| Compound | Case | Functional | Remark | Initial-state Ga 1s core-level binding energy shift relative to the Ga average in the defect-free film [eV] | Initial-state ΔBE(Ga 1s) vs. the same atom without the defect [eV] |
|---|---|---|---|---|---|
| amorphous Ga-Zn-O with Ga:Zn = 2:1 | Ga atom (bonded to 5 O; 2.83 Å from the defect) at interstitial H (charge +1; as a hydroxyl; nearest metals Zn at 2.4 Å, Ga at 2.5 Å, Ga at 2.8 Å, Ga at 2.8 Å and Ga at 2.9 Å) | DFT-r2SCAN | not checked against measurements; a learned potential made the glass; includes a lasting rearrangement of the glass; without the cell's charged background, about 0.2 eV higher per unit of positive charge; with the core hole its sign may differ | -0.06 | 0.04 |
| amorphous mixed oxide of indium, gallium and zinc in the atomic proportions 1:4:1 | Ga atom (bonded to 6 O; 4.00 Å from the defect) at interstitial H (charge -1; as a hydroxyl; nearest metals Ga at 2.4 Å, Ga at 2.6 Å, Zn at 2.7 Å, Ga at 2.8 Å and In at 3.0 Å) | DFT-r2SCAN | not checked against measurements; a learned potential made the glass; it may ionize in a larger cell; metals trap two of the electrons, and in HSE06 such forms are almost never as stable as charge +1; without the cell's charged background, about 0.2 eV higher per unit of positive charge; with the core hole its sign may differ | 0.30 | -0.05 |
| amorphous Ga-Zn-O with Ga:Zn = 5:1 | Ga atom (bonded to 4 O; 3.08 Å from the defect) at an O vacancy with one H 2.4 Å away (charge -1; as H on metal; the missing O was bonded to 3 Ga; the metals nearest to the vacant site are Ga at 1.5 Å, Ga at 1.7 Å, Ga at 2.1 Å, Ga at 3.1 Å and Zn at 3.4 Å) | DFT-r2SCAN | not checked against measurements; a learned potential made the glass; metals trap two of the electrons; without the cell's charged background, about 0.2 eV higher per unit of positive charge; with the core hole its sign may differ | 0.11 | 0.08 |
| low-density a-InGaZnO4 (ρ = 4.75 g/cm³) | Ga atom (bonded to 4 O; 3.26 Å from the defect) at an O vacancy with one H 4.3 Å away (charge +1; as H on metal; the missing O was bonded to 2 In and 1 Ga; the metals nearest to the vacant site are Ga at 1.9 Å, In at 2.4 Å, In at 2.9 Å, Zn at 3.3 Å and Zn at 4.0 Å) | DFT-r2SCAN | not checked against measurements; a learned potential made the glass; without the cell's charged background, about 0.2 eV higher per unit of positive charge; with the core hole its sign may differ | 0.40 | 0.03 |